Calculated properties

Sr$_{5}$Mn$_{3}$O$_{12}$F in P6$_{3}$/m, hexagonal
functional: HSE06
theoretical minimum direct band gap: 3.57 eV

Na$_{3}$MgRu$_{2}$O$_{6}$ in P$\bar{1}$, triclinic
functional: r2SCAN
formation energy: -1.71 eV/atom

Na$_{2}$AuP in Cmcm, orthorhombic
functional: r2SCAN
Au 5d electron count per atom (filled states): 9.7
VBM-referenced center of mass of the occupied Au 5d partial DOS: -4.37 eV
P 3p electron count per atom (filled states): 4.4
VBM-referenced center of mass of the occupied P 3p partial DOS: -2.08 eV

Sr$_{3}$TeO$_{6}$ in R$\bar{3}$, rhombohedral
functional: r2SCAN
E(VB) − E(VB−1): 0.14 eV

TiNbMo2 in Fm-3m
functional: r2SCAN
remark: metallic, and in good metals electrons carry most of the heat
B/G ratio: 5.17
longitudinal acoustic velocity: 5.45 km s⁻¹
sound velocity v$_{T}$ (shear mode): 2.14 km s⁻¹
average acoustic velocity: 2.42 km s⁻¹
characteristic Debye temperature Θ: 285 K
minimum lattice thermal conductivity: 0.85 W/m·K

Nb$_{9}$Pt$_{4}$Ge in I4/mcm, tetragonal
functional: r2SCAN
imaginary part of the interband dielectric function at 0.5 eV: 107
imaginary part of the interband dielectric function at 0.75 eV: 88
imaginary part of the interband dielectric function at 1 eV: 61
imaginary part of the interband dielectric function at 1.25 eV: 45
imaginary part of the interband dielectric function at 1.5 eV: 36
imaginary part of the interband dielectric function at 2 eV: 32

InCrF$_{5}$ in Immm, orthorhombic
functional: r²SCAN+U
total magnetic moment per atom: 0.00 Bohr magnetons per atom

Zr4PtCu in P4/mmm
functional: r2SCAN
partial DOS of Zr 4d states at E$_{F}$ per eV and Zr atom: 0.64
partial DOS of Pt 5d states at E$_{F}$ per eV and Pt atom: 0.29
partial DOS of Cu 3d states at E$_{F}$ per eV and Cu atom: 0.13

Co$_{2}$RuAlC in P4/mmm, tetragonal
functional: r2SCAN
bulk modulus K: 230 GPa

Hf$_{3}$Ir$_{2}$Sn$_{3}$ in P$\bar{6}$2m, hexagonal
functional: r2SCAN
stiffness coefficient c$_{11}$: 233 GPa
stiffness coefficient c$_{12}$: 109 GPa
stiffness coefficient c$_{13}$: 114 GPa
stiffness coefficient c$_{33}$: 195 GPa
stiffness coefficient c$_{44}$: 76.5 GPa

Ag2NiTi2S6 in P-31m
functional: r2SCAN
maximum spin moment within an atomic sphere: 1.33 Bohr magnetons

Sc$_{6}$FeSn$_{2}$ in P$\bar{6}$2m, hexagonal
functional: r2SCAN
net magnetization: 0.064 T
Fermi-level spin polarization: 18 %